DFT results

[Cu(C2H7NO)2(H2O)2]²⁺(aq), octahedral, doublet, ligand bound by 2 alcohol OH and 2 amine N, protonated at coordinated alcohol O ×2; ligand, in any protonation state: ethanolamine
functional: B3LYP-D4/C-PCM with no outer waters
bond length from Cu to the ligand's amine N: 1.995 Å
shortest bond length from Cu to the ligand's alcohol OH: 2.216 Å
longest bond length from Cu to the ligand's alcohol OH: 2.231 Å
shortest bond length from Cu to water: 2.224 Å
longest bond length from Cu to water: 2.241 Å

solid C12H28O4Si (SMILES CC(C)O[Si](OC(C)C)(OC(C)C)OC(C)C), crystal of discrete molecules packed in I41/a, 2 f.u. in the primitive cell
functional: r2SCAN-D4//rev-vdW-DF2
remark: the same calculation in rev-vdW-DF2 missed its lab check on differences between like compounds
static sublimation energy (no vibrations): 95.6 kJ/mol
sublimation enthalpy at 298 K: 91.1 kJ/mol
D4 dispersion part of the static sublimation energy: 64.7 kJ/mol